First-principles data

compound; space group; case; functional; volume [Å³/atom]
MnNa2P2O7; P-1, no. 2; -; r2SCAN+U; 12.1
MnAl0.75Ir0.25; P4/mmm, no. 123; statistically disordered mixed crystal; r2SCAN; 14.1